Calculated properties

Q: What does r²SCAN+rVV10 give for PbTiI6 (space group P-31c)?
A: The ρ is 5.29 g/cc, the energy above the lowest-energy combination of other phases is 21 meV/atom and the energy of cohesion is 2.87 eV/atom.

Q: What does r²SCAN+rVV10 give for Sn$_{2}$HgMgAs$_{4}$ (space group I$\bar{4}$, No. 82)?
A: The shear modulus G is 25 GPa and the tensile modulus is 64 GPa.

Task: estimate the HSE06 hybrid DFT result for MgGdLiN$_{2}$ (space group P2/m, No. 10).
Answer: calculated E$_{gap}$ 2.17 eV

Q: What does r²SCAN+rVV10 give for AlGa$_{3}$In$_{2}$As$_{6}$(110) surface (space group P1, No. 1)?
A: The surface energy γ is 0.71 J/m^2.

Task: estimate the HSE06 hybrid DFT result for Rb$_{4}$GeO$_{5}$ (space group P$\bar{1}$, No. 2).
Answer: calculated E$_{gap}$ 3.95 eV

Q: What does r²SCAN+rVV10 give for Sr$_{2}$NaSbTe(110) surface (space group P4/nmm, No. 129)?
A: The surface energy γ is 0.50 J/m^2.

Task: estimate the r2SCAN meta-GGA result for the (113) surface of Mn2FeGa2Al (space group P4/nmm) (slab: large).
Answer: r2SCAN-calculated adsorption energy E$_{ads}$ for OH -0.92 eV

Q: What does r²SCAN+rVV10 give for Ge$_{3}$F$_{8}$ (space group P2$_{1}$/c, No. 14)?
A: The STH level depth is 3.49 eV, the hole self-trapping energy is 1.50 eV and the energy barrier for small-polaron hopping of holes is 0.56 eV.

Task: estimate the r²SCANh result for Cd$_{6}$Cu$_{12}$Sb$_{2}$Si$_{5}$Te$_{11}$S$_{12}$ (space group P1, No. 1).
Answer: magnetic moment per atom 0.00 μB/atom

Task: estimate the HSE06 with spin-orbit coupling result for GaAl5Sb4As2 (space group P-4m2).
Answer: calculated E$_{gap}$ 1.25 eV

Task: estimate the r2SCAN meta-GGA result for AlLaSr$_{2}$O$_{5}$ (space group Ima2, No. 46).
Answer: ΔH$_{f}$ -3.32 eV/atom

Q: What does the RPA on the rivals' mixture (on r²SCAN's orbitals) give for WHfC$_{2}$ (space group P6$_{3}$/mmc, No. 194)?
A: The energy above the mixture of competing phases (RPA) is 45 meV/atom.